First-principles data

DFT-PBEsol predicts that interstitial O solute at the asymmetric 52.2° Σ75 (3 -4 0)/(2 -11 10) boundary in fcc Ir (number 42 of 132 candidate sites, most stable first, ranked by a machine-learned force field, solute areal density 0.9 nm⁻²) (remark: not checked against measurements) has a binding energy relative to the solute's most stable bulk Ir site, negative when bound of -1.06 eV.